Calculated properties

| Compound | Space group | Method | Result |
|---|---|---|---|
| Cs$_{2}$U$_{3}$(HPO$_{3}$)$_{4}$(PO$_{4}$)$_{2}$ | C2/m | r2SCAN+U | hole effective mass along the b axis 37 m_0 |
| Tl$_{2}$Pd$_{3}$(P$_{2}$O$_{7}$)$_{2}$ | Imma | r²SCAN | hole effective mass along the b axis 5.3 m_0; hole effective mass along a 6.9 m_0; effective hole mass along the crystallographic c axis 13 m_0 |
| orthorhombic RbK₂AlSb₂ | Ibam, No. 72 | r2SCAN+rVV10 | effective hole mass along the crystallographic c axis 0.58 m_0; hole effective mass along a 0.88 m_0 |
| Ca$_{3}$B$_{2}$N$_{4}$ | Cmce | r²SCAN | hole effective mass along the b axis 1.3 m_0; hole effective mass along a 1.3 m_0; effective hole mass along the crystallographic c axis 1.4 m_0 |
| C$_{14}$H$_{16}$N$_{2}$O | P$\bar{1}$ | r2SCAN+rVV10 | hole effective mass along a direction 25° from [101] 3.8 m_0; hole effective mass along a direction 14° from [10$\bar{1}$] 11 m_0; effective mass of holes at 9° to the ac-plane normal 26 m_0 |
| Yb$_{2}$SiO$_{4}$(CO$_{3}$) | P$\bar{1}$ | r²SCAN | effective hole mass along a direction 3 degrees from the crystallographic b axis 7.2 m_0; m$_{h}$ at 16° to the (100) plane normal 17 m_0; hole effective mass at 16° from the c axis 35 m_0 |
| NaGdPd$_{2}$F$_{8}$ | I422 | r²SCAN | effective mass of holes in the a–b plane 23 m_0; effective hole mass along the crystallographic c axis 10 m_0 |
| HgGeS3 | P-1 | r2SCAN+rVV10 | hole effective mass at 16° from the c axis 1.2 m_0; hole effective mass along a direction 18° from [11$\bar{1}$] 2.0 m_0; m$_{h}$ at 20° to the (100) plane normal 6.7 m_0 |
| Nb$_{4}$VO$_{12}$ | P1 | r2SCAN+U | effective hole mass along a direction 40 degrees from the crystallographic b axis 6.5 m_0; effective mass of holes at 5° to the ab-plane normal 38 m_0 |
| Rb2SrSnO4 | I-4 | r²SCAN | effective mass of holes in the a–b plane 5.9 m_0; effective hole mass along the crystallographic c axis 31 m_0 |
| silicon(IV) sulfide (SiS$_{2}$) | P2$_{1}$/c | r2SCAN+rVV10 | hole effective mass along the b axis 1.4 m_0; hole effective mass at 4° from the c axis 2.0 m_0; m$_{h}$ at 4° to the (100) plane normal 4.9 m_0 |
| Ba$_{2}$SrO$_{3}$ | Immm | r²SCAN | hole effective mass along the b axis 0.37 m_0; hole effective mass along a 12 m_0; effective hole mass along the crystallographic c axis 35 m_0 |
| NaAlOS | Pmc2$_{1}$ | r²SCAN | hole effective mass along a 1.6 m_0; effective hole mass along the crystallographic c axis 1.9 m_0; hole effective mass along the b axis 2.0 m_0 |
| SrYCr$_{2}$O$_{8}$ | F222 | r2SCAN+U | hole effective mass along a 5.2 m_0; effective hole mass along the crystallographic c axis 6.7 m_0 |
| Gd2Ni2O5 | P4/mmm | r2SCAN+U | effective mass of holes in the a–b plane 0.67 m_0 |
| Fr$_{2}$Al$_{2}$Sb$_{2}$O$_{7}$ | P$\bar{3}$m1 | r²SCAN | effective mass of holes in the a–b plane 7.1 m_0 |
| La$_{2}$TeS$_{2}$ | P$\bar{3}$m1 | r2SCAN+rVV10 | effective mass of holes in the a–b plane 0.84 m_0; effective hole mass along the crystallographic c axis 0.58 m_0 |
| C$_{19}$H$_{15}$O$_{2}$P | P$\bar{1}$ | r2SCAN+rVV10 | hole eff. mass (2° from a) 2.1 m_0; hole effective mass at 18° from the c axis 16 m_0 |
| Mg$_{30}$CdZnO$_{32}$ | P4/mmm | r²SCAN | effective mass of holes in the a–b plane 1.8 m_0 |
| CoCr(PO4)2 | P21/m | r2SCAN+U | hole effective mass at 14° from the c axis 1.8 m_0; m$_{h}$ at 14° to the (100) plane normal 4.8 m_0; hole effective mass along the b axis 7.7 m_0 |
| C$_{3}$H$_{9}$ClOPdS | P2$_{1}$/c | r2SCAN+rVV10 | hole effective mass along the b axis 5.9 m_0; hole eff. mass (2° from a) 7.8 m_0; effective mass of holes at 2° to the ab-plane normal 19 m_0 |
| TlAtCl$_{4}$ | Fddd | r2SCAN+rVV10 | effective hole mass along the crystallographic c axis 1.5 m_0; hole effective mass along the b axis 3.3 m_0; hole effective mass along a 5.8 m_0 |
| coulsellite (Na$_{3}$CaMg$_{3}$AlF$_{14}$) | - | r²SCAN | effective mass of holes in the a–b plane 46 m_0; effective hole mass along the crystallographic c axis 15 m_0 |
| CrGe2Br6 | C2/m | r2SCAN+U+rVV10 | hole effective mass along the b axis 2.1 m_0; effective hole mass along the crystallographic c axis 2.2 m_0 |
| Ba2Y2Zn8O13 | Cm | r²SCAN | hole effective mass along the b axis 1.2 m_0; hole effective mass along a 2.2 m_0; effective hole mass along the crystallographic c axis 21 m_0 |
| NaMg$_{2}$V$_{3}$O$_{10}$ | P$\bar{1}$ | r²SCAN | hole effective mass along a 4.3 m_0; effective hole mass along a direction 12 degrees from the crystallographic b axis 13 m_0 |
| InGeNbO6 | P42nm | r²SCAN | effective mass of holes in the a–b plane 1.7 m_0; effective hole mass along the crystallographic c axis 2.3 m_0 |
| TlAgMgF6 | P42nm | r²SCAN | effective mass of holes in the a–b plane 3.1 m_0 |
| LiCaCrF6 | P-31c | r2SCAN+U | effective mass of holes in the a–b plane 39 m_0; effective hole mass along the crystallographic c axis 28 m_0 |
| C12H12BrP | C2/m | r2SCAN+rVV10 | hole effective mass along the b axis 0.85 m_0 |
| Ac2CdN2Br2 | C2/m | r2SCAN+rVV10 | hole eff. mass (7° from a) 1.4 m_0; hole effective mass along the b axis 1.9 m_0; effective mass of holes at 7° to the ab-plane normal 12 m_0 |
| FrInH$_{4}$ | I4$_{1}$/amd | r²SCAN | effective mass of holes in the a–b plane 1.6 m_0; effective hole mass along the crystallographic c axis 1.7 m_0 |